DFT results

compound & space group & method & formation energy [eV per atom] \\
\hline
C8H16Au2N8Zn & C2/m & r2SCAN+rVV10 & -0.10 \\